Computed values

r²SCAN on r²SCAN+rVV10 geometries run on organosilicate glass (SiCOH) in porous form (methyl:Si = 2:3, cell formula Si27C18O45H54), one HF molecule, energetically preferred site in one glass model, centered 2.65 Å from the nearest atom of the unperturbed network, closest approach H–O at 1.66 Å (remark: not checked against measurements; the glass is a bond-switching model) finished: ΔE_sol (free gas → dissolved state, negative if exothermic) = -0.44 eV
r²SCAN+rVV10 run on amorphous SiOCN with 11% H (modelled as Si40O40N18C10H14), one HF molecule, at one cell's lowest site, centred 1.89 Å from the nearest atom of the undisturbed glass, closest contact H to O 1.56 Å (remark: not checked against measurements; the glass is a bond-switching model; for the intact gas, which may also react with the glass) finished: ΔE_sol (free gas → dissolved state, negative if exothermic) = -0.75 eV, zero-point energy (ZPE) contribution to the energy of solution = 0.07 eV
DD-PBE0 on r²SCAN geometries run on interstitial Ag in amorphous As2Se3, q = -1, midgap Fermi level, mean over the most stable site in each supercell (remark: not checked against measurements; a learned potential made the glass; the guest binds to a flaw of the glass in some cells) finished: dissolution energy with respect to a free Ag atom = -2.50 eV
PBEsol on rescaled r²SCAN geometries run on Ti (space group P63/mmc, hexagonal), N bound to a monovacancy, vacancy creation plus N insertion from a N2 gas reservoir, N–Ti coordination number 6 (remark: not checked against measurements; a site further from the vacancy may bind it more) finished: E_sol (no ZPE) = -1.84 eV, solution energy E_sol with r²SCAN ZPE = -1.81 eV